Computed values

Mn<sub>6</sub>Si<sub>2</sub>B (No. 189) by DFT-r2SCAN → resistivity times mean free path along worst axis 23.3 ×10⁻¹⁶ Ω m², spin polarisation of current 35 %
La3PdCu2In3 (P-62m) by DFT-r2SCAN → resistivity times mean free path along worst axis 37.7 ×10⁻¹⁶ Ω m²
Sr<sub>6</sub>CuAg<sub>2</sub> (No. 12) by DFT-r2SCAN → resistivity times mean free path along worst axis 31.1 ×10⁻¹⁶ Ω m²
Ta<sub>2</sub>FeCo (No. 38) by DFT-r2SCAN → resistivity times mean free path along worst axis 21.6 ×10⁻¹⁶ Ω m², spin polarisation of current -14 %